DFT results

NiIr2Zn4 (I4/mmm, no. 139) / r2SCAN meta-GGA / V/N: 14.3 Å³/atom
ordered K0.5Li0.5PaS3 (R3, no. 146) / r2SCAN+rVV10 shifted to the HSE06 gap / theoretical offset of the absorption onset above the band gap: 0.00 eV / lowest photon energy with direct absorption coefficient α_dir ≥ 10 μm⁻¹: 2.56 eV / absorption coefficient at 589 nm from direct transitions: 0.00 per μm / ideal solar cell efficiency for a 0.5 μm thick absorber with direct absorption only: 11.8 %
Mg3PtAu (Fmmm, no. 69) / r2SCAN meta-GGA / plasma energy: 5.74 eV / root-mean-square Fermi velocity: 8.19 ×10⁵ m/s / resistivity–mean free path product (ρλ): 13.1 ×10⁻¹⁶ Ω m² / ωp,min: 5.47 eV / ωp,max: 5.98 eV / ρλ product along the best axis: 12.2 ×10⁻¹⁶ Ω m²
YFeSbO6 (P312, no. 149) / r2SCAN+U / magnetic moment per atom: 0.44 μB/atom
Hf2N2S (P6_3/mmc, no. 194) / r2SCAN meta-GGA / E_coh (SOC): 6.90 eV atom⁻¹
Zn7O2(AsO6)(AsO4) (Imma, no. 74) / r2SCAN meta-GGA / theoretical smallest valence-to-conduction band separation at the same k-point: 1.41 eV
Li5AlO4 (Pbca) / r2SCAN meta-GGA / B/G: 1.49 / speed of longitudinal sound waves: 8.57 km s⁻¹ / speed of sound (transverse waves): 5.10 km s⁻¹ / mean sound velocity vm: 5.64 km s⁻¹ / Debye temperature (ΘD): 804 K / κL,min: 2.4 W/mK
Cs5U2S4ICl8 (Immm, no. 71) / r2SCAN+rVV10 / average partial charge on cesium by Bader partitioning: 0.86 e / average partial charge on uranium by Bader partitioning: 2.23 e / average partial charge on sulfur by Bader partitioning: -0.53 e / average partial charge on iodine by Bader partitioning: -0.78 e / average partial charge on chlorine by Bader partitioning: -0.73 e